clean W(110), surface W atom (bonded to 10 W, and to C of the adsorbate; level with the adsorbate-free surface's top heavy atom; one of 2 alike) beside the adsorbed product of the step Me* → CH2* + H* (earlier: Me is adsorbed alone), areal coverage of 0.88 per square nanometer; RPBE ΔSCF on r2SCAN+rVV10 geometries (remark: its lab check passed, but had no case like this; the product may have lower forms); W 4f7/2 binding energy (referenced to the Fermi level, calibrated to one measured line) 31.24 eV; W 4f7/2 binding energy shift relative to the substrate peak -0.15 eV